Calculated properties

compound & space group & system & theory & remark & result \\
\hline
YZrZn6 & P-6m2 & - & r²SCAN-L & - & volume 17.1 Å³ per atom \\
CoCu$_2$Al$_4$ & C2/m, monoclinic & - & DFT (LDA) & - & density of states within about 0.2 eV of the Fermi level 0.514 states/eV per atom \\
CrNi$_5$(110) surface & P4/mmm, tetragonal & thickness t = 5.2 Å & DFT-PBEsol & doubtful & net moment 0.57 μB per atom \\
La$_3$Ag$_2$Zn(110) surface & P4/mmm, tetragonal & thickness t = 10.6 Å & DFT-r2SCAN & - & mean distance to the nearest neighbour 3.141 Å; distance between the film's outermost nuclei 8.193 Å; shortest distance between two atoms 3.112 Å \\
CuAl$_7$ & P4/mmm, tetragonal & - & DFT-r2SCAN & - & density of states within about 0.4 eV of the Fermi level 0.343 states/eV per atom \\
SrHOBr & C2/m & N substituting for O, 1 in 8 & DD-RSH-CAM & doubtful & theoretical widest gap near the Fermi level 5.289 eV \\
Y$_5$NiAu$_4$(101) surface & P4/mmm, tetragonal & thickness t = 13.8 Å & DFT-HSE06 & - & work function 3.45 eV \\
dicalcium silicate(001) surface & C2/c, monoclinic & thickness t = 11.9 Å & DFT-r2SCAN & - & electron affinity 2.14 eV \\
BaGa & P63/mmc & - & BEEF-vdW & doubtful: it includes the strain energy of another functional's geometry & energy of formation -0.32 eV per atom \\
WCo2Ni & - & (100) film, about 9 Å thick ({110} on the underlying tetragonal axes), with Fe for the outermost Co & DFT (LDA) & - & work function 4.68 eV \\
copper sulfate & P$\bar{4}$2c, tetragonal & neutral Ar in an interstitial position ($\mathrm{Ar_{i}}$), supercell size: 24 atoms & DFT-PBEsol & - & largest shift of a host atom 1.248 Å \\
Rb$_2$TaSCl$_5$ & I4mm, tetragonal & neutral vacant Ta site ($\mathrm{Va_{Ta}}$), 36-atom supercell, elemental reference states & DFT (LDA) & doubtful: it includes the strain energy of another functional's geometry & defect formation energy 6.33 eV \\
In$_3$Ga$_4$P$_4$As$_3$ & R3m, rhombohedral & neutral vacant Ga site ($\mathrm{Va_{Ga}}$) (next to 4 As), supercell size: 42 atoms & DFT (LDA) & doubtful: the moment doesn't fit the electron count, so bands are partly filled on this k-mesh & net spin moment of the cell 0.513 μB; largest spin moment on one atom 0.101 μB \\
AcScO$_3$ & R$\bar{3}$c, rhombohedral & neutral vacant Ac site ($\mathrm{Va_{Ac}}$), 40-atom supercell, elemental reference states & DFT-PBEsol & - & defect formation energy 12.10 eV \\
BaAuAgGe2 & I-4m2 & (100) surface, 6.9 Å film & DFT-r2SCAN & - & density of states within about 0.2 eV of the Fermi level 0.505 states/eV per atom \\
ScIr$_2$In & P4/mmm, tetragonal & neutral vacant In site ($\mathrm{Va_{In}}$), supercell size: 32 atoms & DFT-HSE06 & - & density of states within about 0.4 eV of the Fermi level 0.291 states/eV per atom \\